{"formula": "AlNi", "sg": "Pm-3m, cubic", "case": "one H atom captured by the Al monovacancy, 2 Ni and 2 Al around H, a single Ni shifted from its regular site to one normally occupied by Al, counting the energy to form the vacancy, H2 gas as the H source, removed Al placed in a pure Al reservoir", "xc": "r2SCAN+rVV10 on rescaled r2SCAN geometries", "remark": "not checked against measurements", "energy of solution ΔE_sol (ZPE not included) [eV]": 2.36, "heat of solution with the ZPE correction calculated in r2SCAN [eV]": 2.43}
{"formula": "amorphous CaMgSi2O6 with one added Ni atom", "case": "+1 charge state, Fermi level at the middle of the gap, averaged over supercells using the most stable site in each", "xc": "HSE06 on r2SCAN geometries", "remark": "not checked against measurements; a learned potential made the glass", "solution energy relative to an isolated Ni atom [eV]": -2.97}
{"formula": "interstitial Sc in a-SiCN:H with 39 at.% H", "case": "+3 charge state, Fermi level at the middle of the gap, averaged over supercells using the most stable site in each", "xc": "r2SCAN", "remark": "not checked against measurements; the glass is a bond-switching model; the glass settled further in some cells", "incorporation energy with respect to bulk Sc [eV]": 3.09, "solution energy relative to an isolated Sc atom [eV]": -0.92}
{"formula": "amorphous TiO2 with one added Ru atom", "case": "q = 0, average of the lowest-energy sites of the cells", "xc": "DD-PBE0 on r2SCAN geometries", "remark": "not checked against measurements; a learned potential made the glass", "solution energy relative to an isolated Ru atom [eV]": -3.46}
{"formula": "ScAl3", "sg": "Pm-3m, cubic", "case": "niobium atom occupying an aluminum lattice site", "xc": "RPBE on r2SCAN geometries", "remark": "not checked against measurements", "defect formation energy of dissolved Nb, chemical potentials fixed by bulk Nb and bulk Al [eV]": 0.88}
{"formula": "amorphous ZrSiO4 with one added K atom", "case": "+1 charge state, Fermi level at the middle of the gap, averaged over supercells using the most stable site in each", "xc": "DD-PBE0 on r2SCAN geometries", "remark": "not checked against measurements; a learned potential made the glass", "solution energy relative to an isolated K atom [eV]": -4.00}
{"formula": "WC", "sg": "P-6m2, hexagonal", "case": "copper atom occupying a tungsten lattice site", "xc": "optB86b-vdW on r2SCAN geometries", "remark": "not checked against measurements", "defect formation energy of dissolved Cu, chemical potentials fixed by bulk Cu and bulk W [eV]": 4.60}
{"formula": "amorphous Al2O3 with one added Sc atom", "case": "+1 charge state, Fermi level at the middle of the gap, averaged over supercells using the most stable site in each", "xc": "PBEsol on r2SCAN geometries", "remark": "not checked against measurements; a learned potential made the glass; the glass settled further in some cells; charge or spin leaves the guest in some cells", "incorporation energy with respect to bulk Sc [eV]": -1.56, "solution energy relative to an isolated Sc atom [eV]": -6.09}
{"formula": "Al2Cu", "sg": "I4/mcm, tetragonal", "case": "ruthenium atom occupying an aluminum lattice site", "xc": "r2SCAN", "remark": "not checked against measurements", "defect formation energy of dissolved Ru, chemical potentials fixed by bulk Ru and bulk Al [eV]": -0.03}
{"formula": "Ni3Al", "sg": "Pm-3m", "case": "O trapped at a vacancy of Ni, O next to 4 Ni, including the vacancy's formation, O taken from O2 gas, removed Ni referred to the pure element", "xc": "RPBE on rescaled r2SCAN geometries", "remark": "not checked against measurements; run without spin, though r2SCAN would give the crystal moments", "energy of solution ΔE_sol (ZPE not included) [eV]": 0.38, "heat of solution with the ZPE correction calculated in r2SCAN [eV]": 0.40}
{"formula": "W", "sg": "Im-3m, cubic", "case": "vacancy-trapped bromine, Br coordination: 14 W, incl. E_f(vacancy), Br source: Br2 gas", "xc": "RPBE on rescaled r2SCAN geometries", "remark": "not checked against measurements", "energy of solution ΔE_sol (ZPE not included) [eV]": 4.85, "heat of solution with the ZPE correction calculated in r2SCAN [eV]": 4.86}
{"formula": "Al2Au", "sg": "Fm-3m, cubic", "case": "one N atom captured by the Au monovacancy, relative to the defect-free crystal, N adjacent to 4 Al, NH3 as N source and H2 as by-product, pure Au as reservoir for the removed Au", "xc": "r2SCAN", "remark": "not checked against measurements", "energy of solution ΔE_sol (ZPE not included) [eV]": 2.97, "dissolution energy including zero-point vibrational energy [eV]": 2.53}
{"formula": "amorphous TiB2 with one added Cu atom", "case": "initial guess: largest voids, structure relaxed, mean across sites", "xc": "RPBE on r2SCAN geometries", "remark": "not checked against measurements; a learned potential made the glass; the glass settled further at some sites", "incorporation energy with respect to bulk Cu [eV]": 0.05}
{"formula": "Mo", "sg": "Im-3m, cubic", "case": "substitutional copper", "xc": "PBEsol on r2SCAN geometries", "remark": "not checked against measurements", "E_sol(Cu) vs. bulk Cu [eV]": 1.06}
{"formula": "AlRu", "sg": "Pm-3m, cubic", "case": "one S atom captured by the Ru monovacancy, 7 Ru and 4 Al neighbouring S, after migration of one Al from its own sublattice to that of Ru, energy to create the vacancy included, S supplied by S2 gas, Ru removed to a pure Ru reservoir", "xc": "PBEsol on rescaled r2SCAN geometries", "remark": "not checked against measurements", "energy of solution ΔE_sol (ZPE not included) [eV]": 0.24, "heat of solution with the ZPE correction calculated in r2SCAN [eV]": 0.26}
{"formula": "amorphous Ta3N5 with one added Ru atom", "case": "q = 0, average of the lowest-energy sites of the cells", "xc": "HSE06 on r2SCAN geometries", "remark": "not checked against measurements; a learned potential made the glass; charge or spin leaves the guest in some cells; the glass settled further in some cells", "solution energy relative to an isolated Ru atom [eV]": -5.02}